half-Heusler BiLaPd; r²SCAN; formation energy: -1.11 eV per atom
HgMg4S2Te3 (R3m); MACE-MPA-0 (machine-learned potential); formation energy: -0.88 eV per atom
LaHI2 (R3m); rVV10; volume: 30.2 Å3/atom
AsNbP3Ta3 (Cm); GGA-PBEsol; K0: 207 GPa
PSeBr (R3m); DD-r2SCANH; calculated smallest direct gap: 1.362 eV
NbNi4 (I4/m); GGA-PBEsol; K0: 231 GPa
IrLaZn (P-6m2), +1.6% strain applied along the [1-100] axis; GGA-PBEsol; DOS near EF (about ±0.2 eV): 0.475 states/eV per atom; average vF: 4.150 10⁵ m/s; E(ε) − E(0): 0.139 meV atom⁻¹; applied uniaxial stress (σ > 0 for tension): -0.082 GPa
CdPRb (P63/mmc); B3LYP; calculated band gap Eg: 1.17 eV